Computed values

The (100) surface of Ga5NP3As in Imm2 (3.8 Å film) was studied in r²SCAN0, where its calculated band gap equals 2.38 eV.